Calculated properties

Compound	Space group	System	Theory	Remark	Result
tetragonal TiAl (titanium monoaluminide)	P4/mmm, No. 123	S bound to the Ti vacancy, S adjacent to 4 Ti and 8 Al	RPBE on rescaled r2SCAN geometries	not checked against measurements; run without spin, though r2SCAN would give the crystal moments	binding energy of interstitial sulfur to the vacancy excluding ZPE (positive for attraction) 2.04 eV; E$_b$(S–vacancy) for interstitial S (positive = bound, incl. r²SCAN ZPE) 2.07 eV
cubic Ir (iridium)	Fm$\bar{3}$m, No. 225	S at a vacancy trap site, S in 8-fold Ir coordination	PBEsol on rescaled r2SCAN geometries	not checked against measurements; the small cell strains the interstitial, raising its energy	binding energy of interstitial sulfur to the vacancy excluding ZPE (positive for attraction) 4.61 eV; E$_b$(S–vacancy) for interstitial S (positive = bound, incl. r²SCAN ZPE) 4.66 eV
cubic TiN (titanium(III) nitride)	Fm$\bar{3}$m, No. 225	S bound to the Ti vacancy, S in 2-fold N coordination	DFT (r2SCAN)	not checked against measurements; the small cell strains the interstitial, raising its energy	binding energy of interstitial sulfur to the vacancy excluding ZPE (positive for attraction) 2.11 eV; ZPE-corrected binding energy of interstitial sulfur to the vacancy (positive for attraction) 2.12 eV